Simulation summary

Compound; System; Method; Remark; ⁶⁷Zn NQCC (C_Q) [MHz]; Electric field gradient asymmetry parameter
reduced-density amorphous InGaZnO4 (ρ = 5.53 g cm⁻³); "Zn atom (bonded to 4 O; 1.85 Å from the defect) at an O vacancy (charge 0; the missing O was bonded to 1 In, 1 Ga and 1 Zn; nearest metals Ga at 1.6 Å, In at 1.8 Å, Zn at 1.9 Å, Zn at 3.1 Å and Zn at 3.1 Å)"; r²SCAN; "such values missed their lab check; a learned potential made the glass; includes a lasting rearrangement of the glass"; -11.6; 0.49